{"compound": "CsRb2ScF6", "space_group": "Fm-3m", "method": "PBEsol", "remark": "doubtful: the cell and its end members may not have kept one structure", "mixing energy relative to Cs3ScF6 and Rb3ScF6 in the Fm-3m structure [meV per atom]": 42.26}
{"compound": "Ti3Ni5", "space_group": "P4/mmm", "method": "HSE06", "remark": "doubtful: it includes the strain energy of another functional's geometry", "formation energy from the elements [eV atom⁻¹]": -0.40}